Computed values

compound & space group & system & functional & remark & lowest stable charge [e] \\
\hline
cubic Al$_{3}$As$_{4}$In & P$\bar{4}$3m, #215 & chromium at an interstitial site, alloy with an ordered atomic arrangement & r2SCAN with HSE06 band edges & a lower state may be missing; a further charge may be stable & 0.00 \\